Simulation summary

Ti [P63/mmc], Ni on Ti's site at the top of the slip by 1/3[-12-10] on (10-10)
functional: r2SCAN
remark: not checked against measurements; this method probably overstates the magnetism
segregation energy at the site closest to the fault plane (negative = bound): -0.055 eV
ΔE_seg (most favorable site near the fault, negative = segregation favored): -0.514 eV

Si vacancy with added H near the interface of SiO2 on 4H-SiC(11-20), 2.3 Å into the 4H-SiC from interface 1
functional: HSE06
remark: one site in one model; not checked against measurements
energy gain on capture of a free H atom (positive if bound) without change of the charge state -2: 4.32 eV
energy gain on capture of a free H atom (positive if bound) without change of the charge state -3: 4.37 eV
Eb vs. free H atom (EF = Ec of 4H-SiC, > 0 if bound): 4.37 eV

a free-standing (-111) film of 6 cation layers cut from monoclinic (P21/c) HfO2, 2×1 cell, bare, doped with 2 Y for Hf and 1 O vacancy per 87 Å² cell, dopants in the second cation layer
functional: r2SCAN on r2SCAN+rVV10 geometries
remark: the same calculation in r2SCAN+rVV10 missed its lab check; includes a move of the O vacancy to the surface
segregation energy of Y dopants from mid-film sites (negative if energetically favourable): -0.259 eV per Y

diamond cubic elemental silicon, complex of gallium on a lattice site and tin on a lattice site (Ga(Si)–Sn(Si)), net spin 1 μB at charge 0 and 0 μB at charge -1
functional: HISS
remark: the pair isn't bound at some charges; such values missed their lab check
PL FWHM (0 K, electron capture, initial charge 0): 0.17 eV
PL FWHM (0 K, hole capture, initial charge -1): 0.13 eV

m-zirconium oxide, complex of silicon substituting for zirconium and an oxygen monovacancy (Si(Zr)–V(O)), charge -1, spin 1/2, on the O site with 3 Zr at a mean 2.09 Å, about C1 symmetry, nucleus: Si with 2 O at 1.69 to 1.72 Å and 1 Zr at 2.77 Å, part of the defect and with the most spin
functional: PBEsol on HSE06 geometries
atomic spin population (Voronoi partitioning): 0.445 electrons

rhombohedral perovskite lanthanum aluminum oxide, arsenic interstitial (As(i))
functional: r2SCAN with HSE06 band edges
remark: a lower state may be missing; the guest may have taken a host atom's site
highest thermodynamically stable charge state: 5 e
lowest stable defect charge state: -3 e

wurtzite aluminium nitride [P6_3mc, hexagonal], complex of boron substituting for aluminum and a nitrogen self-interstitial (B(Al)–N(i)), charge +1, spin 1, about Cs symmetry, nucleus: N with 1 B at 1.61 Å and 3 Al at 1.90 to 1.96 Å, 2.45 Å from the atom with the most spin, mean of 2 alike
functional: HSE06
remark: the ground state is unsure
p-orbital spin population in the atom's PAW sphere: 0.027 electrons

interstitial O in amorphous In-Ga-Zn oxide (In:Ga:Zn = 4:2:3), mean over sites
functional: r2SCAN
remark: a learned potential made the glass; not checked against measurements; it may sooner change its charge at some sites; a lower hop is often missed; the sites that gave a value needn't be typical
lowest single-hop barrier (charge -2, the spare oxide ion moves on): 0.64 eV

B on Si's site with added H near the interface of pseudomorphic Si0.75Ge0.25 on Si(001), 0.7 Å into the Si from interface 1
functional: r2SCAN
remark: one site in one model; the passivant doesn't stay bonded at the defect; not checked against measurements
energy gain on capture of a free H atom (positive if bound) without change of the charge state -1: 0.48 eV

wurtzite indium mononitride [P6_3mc, hexagonal], vanadium substituting for indium, charge +2, no free-carrier scattering, 1e20 defects/cm³, averaged over directions
functional: PBEsol (partly with r2SCAN force constants) + T-matrix and Boltzmann transport
remark: the same calculation in r2SCAN missed its lab check on dopants that give free carriers; the defect's scattering is probably a little low; the change in the bonds probably reaches beyond the atoms calculated; from a small supercell, whose images affect the defect strongly; the host's gap nearly or wholly closes in this functional
phonon thermal conductivity at 200 K: 81.6 W/mK
phonon thermal conductivity at 400 K: 42.9 W/mK
phonon thermal conductivity at 600 K: 29.6 W/mK

Ni2Al3 [P-3m1], Mg on Al's site, the lowest of the inequivalent sites
functional: r2SCAN
remark: not checked against measurements
defect formation energy of dissolved Mg, chemical potentials fixed by bulk Mg and bulk Al: 1.16 eV

trinickel silicide [Pm-3m, cubic], one Ar atom captured by the Si monovacancy
functional: PBEsol on rescaled r2SCAN geometries
remark: not checked against measurements; the lowest interstitial has a host atom off its site, which may take a high barrier to reach; in the undisturbed crystal it would dissolve less, bind to vacancies more strongly and perhaps move faster; the small cell strains the interstitial, raising its energy
base-10 logarithm of the number of vacancies per host atom needed to bind half of the argon atoms at 100 °C: -90.2
base-10 logarithm of the number of vacancies per host atom needed to bind half of the argon atoms at 400 °C: -49.5
base-10 logarithm of the number of vacancies per host atom needed to bind half of the argon atoms at 800 °C: -30.6

4H-carborundum, complex of scandium substituting for silicon and a silicon monovacancy (Sc(Si)–V(Si)), on the quasi-cubic site of Si and the quasi-cubic site of Si, net spin 1 μB at charge 0 and 2 μB at charge -1
functional: HISS
remark: the same atoms are lower as another defect; the spin is unsure; may be a broken-symmetry spin state; such values missed their lab check
vertical emission energy for radiative capture of an electron by the defect in charge state 0: 1.71 eV
vertical optical ionization energy, electron to the conduction band, initial charge state -1: 2.77 eV
vertical optical emission energy, defect to valence band, charge -1 before capture: 0.91 eV
vertical absorption energy for exciting a valence band electron to the defect at charge 0: 1.97 eV

reaction MoF6* + Si* → MoF5* + SiF* on Si-terminated Mo3Si(110) precovered with 8.9 Si per nm², 1.35 nm² cell
functional: RPBE//rev-vdW-DF2
remark: the barrier may be far too high, as the path may not begin at the reactant's lowest pose; the barrier may be too low, as DFT didn't follow the whole path; DFT didn't follow the whole path
activation energy relative to the separately adsorbed reactants: 1.35 eV

hafnium dioxide [Pca2_1, orthorhombic], lanthanum substituting for hafnium (La(Hf)), charge 0, spin 1/2, about C1 symmetry, nucleus: O with 3 Hf at 2.11 to 2.24 Å and 1 La at 2.43 Å, 4.66 Å from the atom with the most spin
functional: PBEsol on HSE06 geometries
remark: a lower, rearranged state exists; the electron may be partly the host's own
¹⁷O isotropic hyperfine coupling constant: -2.77 MHz
anisotropic ¹⁷O hyperfine coupling constant b (A∥ = a + 2b): -5.53 MHz
eQV_zz/h at the ¹⁷O nucleus: -1.33 MHz
atomic spin population (Voronoi partitioning): 0.035 electrons

O_i near the a-Al2O3/a-In3GaZn2O8 interface, 7.3 Å into the amorphous In3GaZn2O8 from interface 2, bonded to 1 In + 1 O + 1 Zn at charge +2, bonded to 2 In + 2 Zn at charge -2
functional: HSE06
remark: one site in one model; a metastable level; not converged with the cell's size; this method missed its lab check
(+2/+1) charge transition level above the VBM of amorphous In3GaZn2O8: 1.09 eV
thermodynamic transition level (+2/+1), energy below the conduction band minimum of amorphous In3GaZn2O8: 1.18 eV
(+2/+1) charge transition level above the VBM of amorphous Al2O3: 1.55 eV
thermodynamic transition level (+2/+1), energy below the conduction band minimum of amorphous Al2O3: 3.89 eV

Si0.5Ge0.5(100)-(2×1), with one H on each dimer atom, Cl atom (in Cl3Ga; bonded to Ga, and to Si of the surface) of reacted GaCl3 (inserted into a surface Ge-Si bond), coverage 0.82 per nm²
functional: r2SCAN+rVV10
remark: one random arrangement of the alloy; other products may be lower
bonded Cl–Ga distance: 2.57 angstrom
Cl–Si(surf) bond length: 2.13 angstrom
vertical distance above the highest heavy atom of the adsorbate-free surface: 1.9 angstrom

OH-terminated α-cristobalite SiO2(101) with 4.9 OH nm⁻² as single silanols, reaction O-SiHCl2* + NH3 → O-SiCl2(NH2)* + H2 (co-reactant's ligand exchange; following O-H* + SiHCl3 → O-SiHCl2* + HCl; the grafted Si is bonded to one O of the surface), 1.63 nm² cell
functional: r2SCAN+rVV10
remark: not checked against measurements
reactant Ead (negative for exothermic adsorption): -0.75 eV
reaction energy with reactants and products at infinite separation: -0.76 eV
ΔE from infinitely separated reactants to infinitely separated products for the best of the sites tested: -0.90 eV
energy of the adsorbed products relative to the separated reactants, prior to desorption: -0.85 eV
energy of desorption of the volatile reaction product: 0.09 eV

amorphous In-Ga-Zn oxide (In:Ga:Zn = 2:3:1), O atom (of a hydroxyl; neighbours Ga at 1.87 Å (which has 4 O), Ga at 2.26 Å (5 O), In at 2.32 Å (6 O); H at 0.993 Å; 0.99 Å from the defect) at interstitial H (charge +1; as a hydroxyl; nearest metals Zn at 2.3 Å, Zn at 2.4 Å, Ga at 2.4 Å, Ga at 2.5 Å and In at 3.0 Å)
functional: LAK ΔSCF on r2SCAN geometries
remark: a learned potential made the glass; without the cell's charged background, about 0.2 eV higher per unit of positive charge
O 1s chemical shift in binding energy, referenced to the average of all O sites in the defect-free film: 1.46 eV

hexagonal gallium mononitride, complex of aluminum substituting for gallium and the beryllium interstitial (Al(Ga)–Be(i)), charge +2, Cs symmetry, local vibrational mode: the 5th highest of 10 found about its light atoms, in a phonon gap
functional: r2SCAN
remark: further local modes may be missing
mode kinetic energy fraction on N at 1.85 Å from the defect's Al: 0.02

Al(CH3)3Br adsorbed on the ZrAl3(110) surface, D0₂₃ structure, Al-terminated
functional: RPBE//rev-vdW-DF2
remark: the same calculation in rev-vdW-DF2 missed its lab check
reaction energy to form it from solid aluminum and gaseous HBr, CH4 and H2: 0.56 eV

distorted form of the adsorbate-free c-TaN(100) surface, W atom (bonded to 5 Cl, and to N and 2 Ta of the surface) of intact adsorbed WCl5, coverage 0.65 per nm²
functional: r2SCAN on r2SCAN+rVV10 geometries
remark: the thin slab distorts; the surface is metastable, as it has a lower form
W Bader charge (ground state): 1.46 e
Bader atomic charge q(W) in the core-hole final state, hole charge counted: 1.08 e
screening electrons gained by the adsorbate with the core hole (Bader count, which overstates charge transfer): 1.17

ordered Ga0.25Al0.75P [P-43m, cubic], antimony substituting for gallium (Sb(Ga)), an ordered alloy, with the pure elements as reservoirs
functional: rev-vdW-DF2 with HSE06 band edges
remark: not checked against measurements
E_form (EF at midgap): 2.49 eV
ground-state defect charge for EF − EV = Eg/2: 1 e

β-trisilicon tetranitride [P6_3/m, hexagonal], complex of carbon substituting for silicon and hafnium substituting for silicon (C(Si)–Hf(Si)), charge +1, spin 1/2, about C1 symmetry, nucleus: N with 3 Si at 1.74 to 1.75 Å, 2.89 Å from the atom with the most spin
functional: DD-PBE0 on HSE06 geometries
isotropic hyperfine parameter A_iso of ¹⁴N: 4.23 MHz
dipolar hyperfine coupling T of ¹⁴N (A∥ = A_iso + 2T): 2.73 MHz
¹⁴N nuclear quadrupole coupling constant: -1.96 MHz
atomic spin population (Voronoi partitioning): 0.046 electrons

isolated slab with 6 metal-atom layers built from bulk ferroelectric Pca21 HfO2 in the (100) orientation, polar axis c, 1×2 cell, bare, doped with 1 Al for Hf and 1 F for O per 51 Å² cell, dopants in the outermost cation layer
functional: PBEsol on r2SCAN+rVV10 geometries
remark: the same calculation in r2SCAN+rVV10 missed its lab check; the doped film is only metastable with the dopants in the middle; includes a rearrangement of a face with the dopants in the middle
segregation energy E_seg relative to the slab centre (negative = favourable): -1.407 eV per Al

an extra W atom in amorphous Si3N4, charge +1, mean over cells
functional: r2SCAN
remark: a learned potential made the glass; a saddle is unconfirmed
Bader charge of W at the migration saddle point: 1.15 e
net spin moment at the migration saddle point: 1.5 μ_B
minimum W–neighbour separation at the saddle point of the migration path: 1.95 angstrom
E_strain(TS) of the amorphous host, migration: 6.33 eV

oxygen vacancy near the interface of a HfO2/SiO2 bilayer on (001)-oriented Si0.5Ge0.5 strained to the lattice parameter of Si, 1.1 Å into the amorphous SiO2 from interface 1, the upper (001) face of Si0.5Ge0.5 against SiO2, total charge 0, reaction: Si-Si + H2O → Si-OH + H-Si
functional: r2SCAN + harmonic transition-state theory
remark: one path at one site in one model; may include a change elsewhere in the stack; only H's modes are counted, with one too many at the saddle; no tunnelling; not checked against measurements
KIE (kH/kD) of the forward reaction at 125 °C: 1.4
KIE (kH/kD) of the forward reaction at 400 °C: 1.2
reverse H/D kinetic isotope effect at 125 °C: 0.6
reverse H/D kinetic isotope effect at 400 °C: 0.8

reaction MoH2Cp2* → MoH2(cyclo[CCHCHCHCH])(Cp)* + H* on Si-terminated tetragonal MoSi2(112) precovered with 7.3 H per nm², 1.65 nm² cell
functional: rev-vdW-DF2
remark: this method missed its lab check on clean surfaces' barriers; the clean surface's value is doubtful
transition-state energy relative to that on the clean surface, both referenced to the gas phase: -0.25 eV

polar orthorhombic (Pca21) ZrO2 with Nd on 6.25% of the cation sites and compensating vacancies on 1.56% of the O sites, (111) film at +2% biaxial strain, one quasi-random Zr30Nd2O63 cell, single domain, axis 1 the long one and 3 along the polarization as counted from fluorite
functional: r2SCAN+rVV10
remark: not checked against measurements
C44: 74 GPa
C55: 55 GPa
C66: 87 GPa

gaseous AlH3(NCMe), name: (acetonitrile)trihydridoaluminium
functional: G0W0@ωB97X-D3(BJ)//ωB97X-D3(BJ)
IE of occupied level 1, numbered from the top with degenerate levels merged: 10.0 eV

zincblende indium monophosphide, indium on the phosphorus site (In(P)), charge +3, spin 1/2, about Cs symmetry, nucleus: P with 4 In at 2.56 to 2.60 Å, 3.31 Å from the atom with the most spin, mean of 2 alike
functional: HSE06
remark: this charge is never the stable one
atomic spin population (Voronoi partitioning): 0.079 electrons
s contribution to the site's PAW-sphere spin magnetisation: 0.006 electrons
p-orbital spin population in the atom's PAW sphere: 0.040 electrons
d-orbital spin population in the atom's PAW sphere: 0.001 electrons

niobium at the coincidence interface joining Mo(110) to a graphene bilayer, one solute atom per 1.12 nm², matched at 16:22 surface cells, rotated by 6.2°, graphene strained by -0.1% and -2.6%
functional: r2SCAN+rVV10
remark: the same calculation in r2SCAN missed its lab check; an idealized interface, with no sites tried inside the graphene
Rice-Wang strengthening energy per solute atom (negative if embrittling) with the solute on the graphene fracture surface: 6.52 eV
solute-induced change in the work of separation per unit area (solute on the graphene fracture surface): 0.93 J m⁻²